Calculated properties

trisilylamine adsorbed on bare TiN(111), ending in Ti, molecular adsorption, coverage 1.08 nm⁻²; rev-vdW-DF2 (remark: may include a change of the slab's magnetic state; at best metastable, as a reacted form is lower in r2SCAN+rVV10); shortest bond from adsorbate N to surface Ti 2.10 Å
solid Mo(C9H14Si)(CO)3 (C9H14Si has SMILES C[Si](C)(C)c1ccccc1), crystal of discrete molecules packed in P1̄, 2 f.u. in the primitive cell; rev-vdW-DF2; density 1.627 g/cm³
aqueous cleavage of the Ti-N bond of Ti(OOH)(OH)2-NHTi(OH)3 (a cluster model of titanium nitride in peroxide) by HF2⁻, 1 M etchant, 3 more waters treated explicitly, bond from the metal to the incoming group forms first; r²SCAN-D4/SMD//B3LYP-D4 (remark: this method missed its lab check; the metal has fewer neighbors than in many solids, so may react far more easily than its film; the metal may hold too few waters; ωB97M-V's barriers on metals are below measured ones; forms with a further bridge, which can be much lower, were left out); Gibbs energy barrier at 25 °C (largest rise from the reactants or any minimum reached first) 23.2 kJ/mol; log10 of the Eyring rate per bond in s⁻¹ (25 °C, 1 mol/L of etchant) 8.7
unsupported (001) nanosheet of 4 cation layers taken from the Pbcn polymorph of SnO₂ (isostructural with α-PbO₂), Miller indices referred to a 4.7 × 5.7 × 5.2 Å cell, clean surface; one-shot HSE06 on r²SCAN+rVV10 orbitals and geometries (remark: not checked against measurements; it may have no barrier to the lower form; a one-shot gap may be too wide; only metastable; the k-mesh can miss a band edge); electron affinity (face with the higher vacuum level) 6.30 eV; electron affinity (face with the lower vacuum level) 6.11 eV; calculated band gap (counting any surface states) 2.14 eV
amorphous multicomponent oxide with In, Ga and Zn cations in a mole ratio of 3:2:1, In atom (neighbours O at 2.11, 2.12, 2.13 and 2.23 Å; nearest metal Ga at 3.09 Å; 1.96 Å from the defect) with the most spin in its sphere at an O vacancy (charge +1; the missing O was bonded to 1 In, 2 Ga and 1 Zn; nearest metals In at 2.0 Å, Ga at 2.0 Å, Zn at 2.5 Å, Ga at 2.5 Å and Ga at 3.5 Å); r²SCAN (remark: not checked against measurements; a learned potential made the glass; this method's Ga and In couplings were 30 to 70% too small in two measured radicals; the isotropic part lacks core polarization; this form is never the stable one in HSE06); isotropic ¹¹⁵In hyperfine coupling 1672 MHz; principal ¹¹⁵In hyperfine value (smallest in size) 1592 MHz; principal ¹¹⁵In hyperfine value (middle in size) 1593 MHz; principal ¹¹⁵In hyperfine value (largest in size) 1830 MHz
reaction of adsorbed Si₂H₆ with adsorbed Cl to form adsorbed SiH₃SiH₂ and adsorbed HCl on the (110) surface of CsCl-structured RuSi terminated by both Ru and Si; rev-vdW-DF2 (remark: not checked against measurements; an adsorbate has partly split; a bond is so stretched that an adsorbate may be little more than its pieces); reaction energy (each species adsorbed separately) 0.86 eV
amorphous InGaZnO4 of low density (4.75 g/cm³), O atom (bonded to 1 In and 2 Ga; 3.95 Å from the defect) at interstitial H (charge +1; as a hydroxyl; nearest metals Zn at 2.4 Å, In at 2.5 Å, Zn at 2.8 Å, Zn at 2.9 Å and Ga at 3.2 Å); r²SCAN (remark: such values missed their lab check; a learned potential made the glass; includes a lasting rearrangement of the glass); quadrupole coupling C_Q of ¹⁷O 6.13 MHz; field-gradient asymmetry η 0.39
amorphous SiO₂ with 4.1 OH/nm², reaction Mo(CO)6 → Mo(CO)5* + CO at a full inhibitor layer of methanesulfonic acid (bound by MeSO3H + OH* → CH3SO3* + H2O; 3.4 per nm²), less one molecule per cell,, 10 Pa gas pressure, 1.45 nm² cell; transition-state theory on HSE06-D3(BJ)//r²SCAN+rVV10 (remark: not checked against measurements; one patch of a glass that a learned potential made; the slab has a lower form; with estimated vibrations); log10 of the net rate per site in s⁻¹, ignoring competing reactions (150 °C) -6.8; log10 of the net rate per site in s⁻¹, ignoring competing reactions (250 °C) -5.3; log10 of the net rate per site in s⁻¹, ignoring competing reactions (350 °C) -4.3
isolated neutral Mg–Pt atom pair, lowest-energy state found, ratio of the interatomic potential to the unscreened nuclear repulsion; scalar-relativistic r²SCAN (remark: not checked against measurements); screening function (0.25 Å apart) 0.164; screening function (0.3 Å apart) 0.126; screening function (0.35 Å apart) 0.0987; screening function (0.4 Å apart) 0.0788; screening function (0.45 Å apart) 0.0633; screening function (0.5 Å apart) 0.0511
Cu3Ge in Pmmn, slip by [010] on (001), between atomic planes 1.48 Å apart, axes b < c < a; r²SCAN; slip vector length 4.170 Å
free-standing HfO₂ slab (parent phase: monoclinic P21/c, orientation: (100), cation layers: 6), 1 O adsorbed as peroxide per 27 Å² cell on each surface; one-shot HSE06 on r²SCAN+rVV10 orbitals and geometries (remark: this method missed its lab check; the k-mesh can miss a band edge); ionisation energy (from the bulk band edge, face with the higher vacuum level) 9.78 eV; ionisation energy (from the bulk band edge, face with the lower vacuum level) 8.87 eV
inward migration of atomic hydrogen at the (100) surface of copper, H coverage 1.7 × 10¹⁴ cm⁻², on-surface → subsurface (to 2.15 Å depth), lowest-energy site for each, w/o tunneling; BEEF-vdW + harmonic transition-state theory on rescaled rev-vdW-DF2 geometries and vibrations; log10 of the rate constant in s⁻¹ (200 °C) 2.2; log10 of the rate constant in s⁻¹ (300 °C) 4.1; log10 of the rate constant in s⁻¹ (400 °C) 5.3